DFT results

r²SCANh predicts that Ag23InBAs7S32 (P1) has a calculated band gap of 1.25 eV.
r2SCAN predicts that tetragonal AlTaO<sub>4</sub> (P-42<sub>1</sub>m) has a density of 7.30 g/cm³, an energy above competing phases of 37 meV/atom and a cohesive energy of 6.99 eV/atom. Measurements on AlTaO4 (alumotantite, Pbcn) find a density of 7.47 g/cm³.
r2SCAN gives the (120) surface of tetragonal YbGaAlSe<sub>2</sub>S<sub>2</sub> (P4) (remark: perhaps lowered by a distortion) a surface energy of 0.66 J/m2.
r²SCANh gives monoclinic Ca<sub>4</sub>ZrN<sub>4</sub> (C2/c) a net magnetic moment of 0.00 μB/atom.